compound; space group; case; method; remark; result; lab value
HfZrZn2Ga4; I4/mmm; +0.5% biaxial strain in the (110) plane; DFT-PBEsol; -; "DOS near E_F (about ±0.2 eV) 0.261 states/eV per atom; elastic strain energy 0.570 meV atom⁻¹; ⟨σ_∥⟩ (tension positive) 1.204 GPa"; -
Sc2TiInO6; #146; under 2 GPa pressure; DFT-r2SCAN; -; "DOS near E_F (about ±0.2 eV) 0.350 states/eV per atom; spin polarization near the Fermi level 100 %; highest spin magnetic moment among all atomic sites 0.782 Bohr magnetons"; -
TaIr2; #65; ε_[100] = -4.5%, uniaxial; v2-sregTM; -; DOS near E_F (about ±0.2 eV) 0.481 states/eV per atom; -
PtNi2Ge4; #166; +2.4% (0001) biaxial strain; DFT-r2SCAN; -; "DOS near E_F (about ±0.2 eV) 0.331 states/eV per atom; elastic strain energy 14.56 meV atom⁻¹; ⟨σ_∥⟩ (tension positive) 6.086 GPa"; -
Ag; #229; under 7.5 GPa pressure; rSCAN; -; "DOS near E_F (about ±0.2 eV) 0.263 states/eV per atom; Fermi velocity averaged over the Fermi surface 14.52 10⁵ m/s"; -
Ti7Cr; #139; -; DFT-r2SCAN; -; DOS near E_F (about ±0.2 eV) 1.738 states/eV per atom; -
IrNiP; #129; -; WC; -; DOS near E_F (about ±0.2 eV) 0.105 states/eV per atom; -
Ti3C2N; Immm; at 6 GPa; AM05; -; DOS near E_F (about ±0.2 eV) 0.259 states/eV per atom; -
MnTe2; #164; -; SCAN+rVV10; -; "DOS near E_F (about ±0.2 eV) 0.363 states/eV per atom; Fermi velocity averaged over the Fermi surface 6.899 10⁵ m/s; spin polarization near the Fermi level 71.09 %; highest spin magnetic moment among all atomic sites 3.751 Bohr magnetons; relative energy E_rel (reference: R-3m structure) -6.44 meV atom⁻¹"; MnTe2 (pyrite, Pa-3): ordered moment = 5 μB (for Mn)
La2Ir3CuZn4; P-4m2; -; DFT-PBEsol; doubtful; DOS near E_F (about ±0.2 eV) 0.378 states/eV per atom; -
rock-salt ScSb; -; -; DFT-r2SCAN; -; "DOS near E_F (about ±0.2 eV) 0.145 states/eV per atom; Hill-averaged shear modulus G_H 40.90 GPa; Young's modulus (Voigt–Reuss–Hill average) 102.8 GPa; elastic constant C11 160.3 GPa; elastic constant C12 25.70 GPa; elastic constant C44 28.96 GPa"; -
RuRhCo; Pmm2; -; DFT-PBEsol; -; "DOS near E_F (about ±0.2 eV) 1.378 states/eV per atom; spin polarization near the Fermi level -6.23 %; highest spin magnetic moment among all atomic sites 1.424 Bohr magnetons"; -
AsSe2; R-3m; -; vdW-DF-cx; -; DOS near E_F (about ±0.2 eV) 0.544 states/eV per atom; -
InB3AsSb3; #25; -; DFT-PBEsol; -; DOS near E_F (about ±0.2 eV) 0.259 states/eV per atom; -
RhPdNi2Sn2; P4mm; -; DFT-HSE06; -; DOS near E_F (about ±0.2 eV) 0.295 states/eV per atom; -
ordered CaAl1.5Ga2.5; #38; biaxially strained by +3% in the (010) plane, cell otherwise fixed; DFT-r2SCAN; -; "DOS near E_F (about ±0.2 eV) 0.214 states/eV per atom; elastic strain energy 15.76 meV atom⁻¹; ⟨σ_∥⟩ (tension positive) 3.867 GPa"; -
Ga4NPAs2; #156; under 2 GPa pressure; DFT (LDA); -; DOS near E_F (about ±0.2 eV) 0.073 states/eV per atom; -
SrMoF6; #225; -; DFT (LDA); -; "DOS near E_F (about ±0.2 eV) 0.953 states/eV per atom; spin polarization near the Fermi level 100 %; highest spin magnetic moment among all atomic sites 1.040 Bohr magnetons"; -
UNiGa5; #123; -; DFT-HSE06; not the ground state; "DOS near E_F (about ±0.2 eV) 0.279 states/eV per atom; spin polarization near the Fermi level -10.60 %"; -
Mo2TiZr2N5; #160; -; DFT-r2SCAN; -; DOS near E_F (about ±0.2 eV) 0.498 states/eV per atom; -
Mg4Rh2PtAu; R-3m; -; DFT (LDA); -; DOS near E_F (about ±0.2 eV) 0.185 states/eV per atom; -
Si3Ge6C; #160; -; GFN1-xTB (tight binding); -; DOS near E_F (about ±0.2 eV) 0.110 states/eV per atom; -
RbMgInTe2; #67; with the lattice vectors of RbMgAuTe2; DFT (LDA); -; DOS near E_F (about ±0.2 eV) 0.457 states/eV per atom; -
Rb3CrTe4; #217; -1% (001) biaxial strain; WC; -; "DOS near E_F (about ±0.2 eV) 0.566 states/eV per atom; spin polarization near the Fermi level 98.38 %; highest spin magnetic moment among all atomic sites 1.887 Bohr magnetons"; -
BaCeMn2O6; #123; -; DFT-r2SCAN; -; "DOS near E_F (about ±0.2 eV) 0.523 states/eV per atom; spin polarization near the Fermi level 100 %; highest spin magnetic moment among all atomic sites 3.457 Bohr magnetons"; -
RuSe4; #12; +3% (001) biaxial strain; DFT (LDA); -; DOS near E_F (about ±0.2 eV) 0.309 states/eV per atom; -
CaAuAl4Ge2; R-3m; -; OFR2; -; DOS near E_F (about ±0.2 eV) 0.167 states/eV per atom; -
NbHfSTe3; #156; -; optPBE-vdW; -; DOS near E_F (about ±0.2 eV) 0.719 states/eV per atom; -
1T-SiTe2; #164; under uniaxial strain of +3% in the [11-20] direction, other dimensions fixed; r2SCAN+rVV10; -; "DOS near E_F (about ±0.2 eV) 0.415 states/eV per atom; Fermi velocity averaged over the Fermi surface 4.602 10⁵ m/s"; -
Nb2MoAu2; #139; -; optB88-vdW; -; DOS near E_F (about ±0.2 eV) 0.552 states/eV per atom; -
Zr3ReAl3Si2; #189; under uniaxial strain of +3% in the [0001] direction, other dimensions fixed; DFT (LDA); -; DOS near E_F (about ±0.2 eV) 0.572 states/eV per atom; -
Sc2TaC2; C2/c; -3% biaxial strain in the (001) plane; HISS+SOC; -; "DOS near E_F (about ±0.2 eV) 0.227 states/eV per atom; elastic strain energy 32.08 meV atom⁻¹; ⟨σ_∥⟩ (tension positive) -12.58 GPa"; -